r²SCAN+rVV10 run on Ce-doped CaTiO₃ perovskite (1 Ce replacing Ti per 8 f.u.), zero-stress geometry, space group P1, pseudocubic axes labelled so that a ≤ b ≤ c (remark: not checked against measurements; the cell is polar, so this may be a frozen ferroelectric's response; includes local shifts around the defects) finished: ionic dipole moment per unit volume from formal charges = 13.3 μC/cm²